First-principles data

Compound	Space group	Functional	Efficiency of an ideal solar cell 0.5 μm thick by direct absorption [%]
KCuRuF6	C2	r²SCAN shifted to the HSE06 gap	8.9
CePuBr6	C2/m	r²SCAN+rVV10 shifted to the HSE06 gap	0.1